ZrCoGe [Pnma] / DFT-r2SCAN / ΔH_f: -0.7 eV per atom
orthorhombic BaCd4Al12Te3Se6S12 [#42] / DFT-r2SCAN / elastic shear modulus: 18 GPa / Young's modulus E: 45 GPa
Ta5Nb2Te [Pmmm] / DFT-r2SCAN / bulk modulus B_0: 190 GPa
tetragonal CrSi [#129] / DFT-r2SCAN / ΔH_f: -0.1 eV per atom [measured: CrSi (P213): formation enthalpy = -60.4 kJ/mol, or -0.313 eV/atom (298 K)]
orthorhombic ZrNbMn2FeSi [#36] / DFT-r2SCAN / mean formation energy of a set of vacancies: 2.69 eV
Tl3Hf4Zr2N4 [P63/mmc] / DFT-r2SCAN / ρ_calc: 12.30 g/cm3 / formation energy with respect to competing phases: 124 meV/atom / cohesive energy E_c: 5.92 eV per atom / DOS at E_F: 0.60 per eV per atom
orthorhombic BeSiN2 [Pna21], interstitial Ne / r²SCAN, against HSE06's band edges / donor ionisation energy (E_C − E_D): 5.01 eV / ionization energy of the deepest defect level, measured from the nearer band edge: 1.49 eV
orthorhombic NaCdInBr4 [#62] / DFT-r2SCAN / elastic shear modulus: 9 GPa / Young's modulus E: 23 GPa
monoclinic SrO2 [#15] / r²SCAN0 / calculated E_gap: 6.5 eV
triclinic KNa7(C2O4)4 [#1] / r²SCAN+rVV10 / ρ_calc: 2.42 g/cm3
tetragonal NaCo2ThN2 [#115] / DFT-r2SCAN / maximum on-site magnetic moment: 1.42 μ_B / net magnetization: 0.00 T / absolute spin polarisation at the Fermi level: 0.00 % / ferromagnetic stabilization energy relative to the lowest competing magnetic order: -15 meV per magnetic atom
monoclinic Hg4GeS6 [#9] / r²SCAN+rVV10 / volume: 24 Å3/atom
Rh2ZnB2 [I4/mmm], (103) surface / DFT-r2SCAN (remark: on (103), C next to B, H to B and Rh) / energy barrier for dissociating gaseous CH4 on the surface (r²SCAN): 1.39 eV / r2SCAN transition-state energy for CH4 dissociation: 1.39 eV
YNb4S8 [P63/mmc], (0001) surface / DFT-r2SCAN / r²SCAN adsorption energy of CO: -0.69 eV
tetragonal Hg2InGaAl2S8 [#81] / HSE06+D3 / volume: 22 Å3/atom
monoclinic NiCoTe4 [#10] / DFT-r2SCAN / ρ_calc: 7.60 g/cm3 / cohesive energy E_c: 3.26 eV per atom / DOS at E_F: 0.23 per eV per atom